Simulation summary

* C₄N₅O₃ (P1̄), pressure: 4.5 GPa: rVV10 density 2.329 g/cm3, ⟨dNN⟩ 1.335 Å, ⟨d⟩ from the O site to its 2 NNs 1.385 Å
* MnUSr₂O₆ (Fm3̄m): DFT-PBEsol density 6.843 g/cm3, ⟨dNN⟩ 2.183 Å, unit cell dimension a 8.181 Å, ⟨d⟩ from the Mn site to its 6 NNs 1.992 Å [lab value: MnUSr2O6 (distorted perovskite, P21/c): density = 6.6 g/cm³ (from lattice constant, X-ray)]
* Tl₃Co₂Mn (P4/mmm): DFT-PBEsol density 13.17 g/cm3, ⟨dNN⟩ 2.759 Å, unit cell dimension a 3.161 Å, lattice constant c 9.921 Å, average distance from the Tl site to its first coordination shell 2.932 Å
* Ti2NiCd5 (I4/mmm): DFT-r2SCAN density 8.287 g/cm3, ⟨dNN⟩ 2.911 Å, unit cell dimension a 4.141 Å, lattice constant c 16.75 Å, ⟨d⟩ from the Cd site to its 12 NNs 2.934 Å
* PtAlO4 (Pmmm): DFT-r2SCAN density 7.874 g/cm3, ⟨dNN⟩ 1.917 Å
* VIr2NbO8 (Cmm2): DFT-r2SCAN density 8.409 g/cm3, ⟨dNN⟩ 1.928 Å, unit cell dimension a 6.607 Å, cell length b 6.686 Å, lattice constant c 5.868 Å, ⟨d⟩ from the Ir site to its 6 NNs 2.027 Å
* AlCuAgMn (F4̄3m), (001) plane strained biaxially by +1%: DFT-PBEsol density 7.454 g/cm3, ⟨dNN⟩ 2.637 Å, smallest first-neighbour distance of silver 2.637 Å, longest center-to-vertex distance in the Ag coordination polyhedron 2.637 Å, out-of-plane strain ε⊥ for the (001) orientation -1.746 %
* Co₂USi₂ (P4/nmm): DFT-PBEsol density 9.945 g/cm3, ⟨dNN⟩ 2.384 Å, unit cell dimension a 3.836 Å, lattice constant c 9.352 Å, average distance from the Co site to its first coordination shell 2.271 Å